DFT results

Formula  System  Theory  Remark  Result
clean (110) facet of W  W(CO)6 adsorbed on a full inhibitor layer of (dimethylamino)trimethylsilane (bound by SiMe3(NMe2) → SiC5H14N* + ½ H2; 2.0 per nm²), 1.48 nm² of surface per supercell  transition-state theory on r2SCAN+rVV10  not checked against measurements; with estimated vibrations  Ea(molecular desorption, 250 °C) in the Arrhenius rate law 0.36 eV; log10 of the prefactor of molecular desorption in s⁻¹ at 250 °C 16.5; log10[k_des,mol (s⁻¹)] at 150 °C 12.2; log10[k_des,mol (s⁻¹)] at 250 °C 13.0
HfO₂ (amorphous, bare surface)  tricarbonyl(trimethylenemethane)ruthenium adsorbed on a full inhibitor layer of aniline (bound by aniline → C6H6N* + H*; 1.7 per nm²), less one molecule per cell,, 1.19 nm² of surface per supercell  transition-state theory on optB88-vdW//r2SCAN+rVV10  not checked against measurements; one patch of a glass that a learned potential made; the reference layer relaxed to a lower form; with estimated vibrations  Ea(molecular desorption, 250 °C) in the Arrhenius rate law 1.06 eV; log10[k_des,mol (s⁻¹)] at 150 °C 5.2; log10[k_des,mol (s⁻¹)] at 250 °C 7.7; log10[k_des,mol (s⁻¹)] at 350 °C 9.3
amorphous SiO₂ with 4.1 OH/nm²  MoCl5 adsorbed on a full inhibitor layer of phenol (bound by phenol + OH* → C6H5O* + H2O; 4.1 per nm²), 1.45 nm² of surface per supercell  transition-state theory on optB88-vdW//r2SCAN+rVV10  not checked against measurements; one patch of a glass that a learned potential made; the slab has a lower form; with estimated vibrations  Ea(molecular desorption, 400 °C) in the Arrhenius rate law 0.73 eV; log10[k_des,mol (s⁻¹)] at 250 °C 9.5; log10[k_des,mol (s⁻¹)] at 400 °C 11.1; log10[k_des,mol (s⁻¹)] at 550 °C 12.0
clean TiN(100) surface  tricarbonyl(trimethylenemethane)ruthenium adsorbed on a full inhibitor layer of phenylphosphonic acid (bound by PhPO3H2 → PC6H6O3* + ½ H2; 4.5 per nm²), less one molecule per cell,, 1.78 nm² of surface per supercell  transition-state theory on r2SCAN+rVV10  not checked against measurements; with estimated vibrations  Ea(molecular desorption, 250 °C) in the Arrhenius rate law 0.49 eV; log10 of the prefactor of molecular desorption in s⁻¹ at 250 °C 17.6; log10[k_des,mol (s⁻¹)] at 150 °C 11.7; log10[k_des,mol (s⁻¹)] at 250 °C 12.9